First-principles data

BaCa2Bi2 in P-3m1 was studied in r2SCANh, where its calculated direct band gap equals 2.07 eV, its calculated band-gap energy (incl. SOC) equals 1.45 eV, its calculated density equals 5.18 g cm⁻³ and its energy relative to competing phases equals -38 meV per atom.